DFT results

Q: What does PET-OMAD-S (machine-learned potential) give for Ca2Ga3Al in Cm?
A: The G_Hill is 32.34 GPa, the E_Hill is 80.20 GPa, the Poisson's ratio (Voigt–Reuss–Hill average) is 0.240, the longitudinal sound speed in the polycrystalline material is 4.729 km/s, the aggregate shear-wave velocity VS is 2.767 km/s and the Debye temperature (elastic) is 332.6 K.

Task: estimate the HSE06 hybrid DFT result for MoCaBa2O6 in No. 12.
Answer: calculated max. energy gap near EF 3.540 eV and calculated E_LUMO − E_HOMO 3.540 eV

Task: estimate the HSE06 hybrid DFT result for a neutral missing S atom (VS) (4-fold site) in In5S8 in No. 119 (S-rich case, periodic cell with 26 atoms) (remark: doubtful: it includes the strain energy of another functional's geometry).
Answer: formation enthalpy -1.8 eV

Q: What does r2SCAN meta-GGA give for Pt2MgSrSi2 in No. 164?
A: The DOS within ~0.4 eV of EF is 0.357 states/eV per atom.

Q: What does DFT-LDA give for Ti4CoGe3 in I4/mcm?
A: The DOS within ~0.4 eV of EF is 1.052 states/eV per atom.

Task: estimate the DFT (PBEsol) result for Mg5Sr in No. 123.
Answer: DOS within ~0.4 eV of EF 0.505 states/eV per atom

Q: What does r2SCAN+D3(BJ)-ATM give for a neutral N-on-As antisite (NAs) (next to 3 Ga and 1 In) in Ga5InN4As2 in No. 8 (36-atom supercell)?
A: The DOS within ~0.4 eV of EF is 0.034 states/eV per atom.

Q: What does r2SCAN+SOC give for the (001) face of Nb2Ta in No. 139 (d_slab = 9.8 Å)?
A: The DOS within ~0.2 eV of EF is 0.909 states/eV per atom.

Q: What does HSE06 hybrid DFT give for a neutral Al interstitial (Al_i) in Al3InAg12 in No. 123 (32-atom supercell)?
A: The DOS within ~0.4 eV of EF is 0.250 states/eV per atom.

Task: estimate the PBEsol+DMFT result for GaCoRuMn in No. 216.
Answer: calculated electronic band gap 0.0 eV

Task: estimate the r2SCAN meta-GGA result for Sb substituting for Ta in TaRe3S4Te4 in R3m (1 in 4).
Answer: DOS within ~0.4 eV of EF 0.389 states/eV per atom

Q: What does r2SCAN meta-GGA give for Ni-site Ag (AgNi) in Al9Ni2Ba in No. 191 (on 1 of 4 sublattice sites)?
A: The cell parameter a is 8.013 Å, the c lattice constant is 3.991 Å, the average bond length at the dopant site (9 nearest neighbors) is 2.606 Å and the relative change in volume per atom is 3.644 %.